First-principles data

* gas-phase dissociative ionization e⁻ + Me2NNH2 → NMe2⁺ (rearranged) + NH2 + 2 e⁻, parent molecule: 1,1-dimethylhydrazine: ωB97M-V//ωB97X-D3(BJ) thermochemical threshold energy at 0 K 8.35 eV
* first intermediate in the aqueous cleavage of the Si-N bond of Si(NH2)2(OH)-NH2 (a cluster model of silicon nitride) by HF with H3PO4, 3 further explicit waters, etchant at 1 mol/L, its parts already together, associative path; at this point: adduct: ωB97M-V/SMD//B3LYP-D4 Si-N Wiberg bond order (bond to the leaving group) 0.82, intrinsic atomic orbital charge on the central Si 1.80 e, intrinsic atomic orbital charge on the leaving N -1.05 e, Si-F Wiberg bond order (new bond) 0.44
* amorphous In-Ga-Zn oxide (In:Ga:Zn = 3:1:1), Zn atom (bonded to 4 O; 2.90 Å from the defect) at an O vacancy (charge +2; the missing O was bonded to 3 In and 1 Zn; nearest metals In at 2.2 Å, In at 2.4 Å, Zn at 2.7 Å, In at 2.7 Å and Zn at 2.9 Å): HSE06 on r²SCAN geometries (remark: such values missed their lab check; a learned potential made the glass) quadrupole coupling C_Q of ⁶⁷Zn 20.8 MHz
* HZO (HfZrO₄) (No. 7), Ta_Hf-V_O pair, polar orthorhombic phase, Hf and Zr in alternate (001) planes, charge -2, spin 1/2, on the O site with 1 Hf and 2 Zr at a mean 2.11 Å, about C1 symmetry, nucleus: Zr with 6 O at 2.03 to 2.31 Å, 3.06 Å from the atom with the most spin: HSE06 (remark: hardly checked against measurements for such a metal; the isotropic part is numerically unsure by about 3 MHz; the isotropic part lacks core polarization) principal ⁹¹Zr hyperfine value (smallest in size) -12.5 MHz, principal ⁹¹Zr hyperfine value (middle in size) -19.2 MHz, principal ⁹¹Zr hyperfine value (largest in size) -34.8 MHz